Compound & Case & Method & Remark & seg. energy w.r.t. mid-slab (favorable if negative) [eV per Gd] \\
\hline
free-standing (111) slab of monoclinic (P21/c) HfO$_{2}$ with 6 cation layers & unpassivated, 49 Å² cell containing 2 Gd_Hf and 1 oxygen vacancy, dopants in the first cation layer at the surface & PBEsol on r2SCAN+rVV10 geometries & the same calculation in r2SCAN+rVV10 missed its lab check & -1.042 \\